Computed values

| formula | system | theory | remark | result |
|---|---|---|---|---|
| SiHF3* → SiF3* + H* on the Mo/Si-terminated (110) surface of tetragonal MoSi2 | - | harmonic transition-state theory on r2SCAN+rVV10//rev-vdW-DF2 | the same calculation in rev-vdW-DF2 missed its lab check on barriers; it probably has a faster way to split; DFT didn't follow the whole path; an earlier saddle may be higher | log10 of the forward rate constant in s⁻¹ (200 °C) 2.0; log10 of the forward rate constant in s⁻¹ (300 °C) 3.9; log10 of the forward rate constant in s⁻¹ (400 °C) 5.2; log10 of the backward rate constant in s⁻¹ (300 °C, per site at unit coverages) 2.8; log10 of the reaction probability per collision from the gas (300 °C) -1.8 |
| coincidence interface of RuAl(110) with Si-terminated 3C-SiC(111) | matched at 13:20 surface cells, rotated by 16.1°, SiC strained by 0.8% and -1.3% | r2SCAN+rVV10 | the same calculation in r2SCAN missed its lab check; an idealized interface; its electronic or magnetic state is unsure | work of adhesion 4.27 J/m² |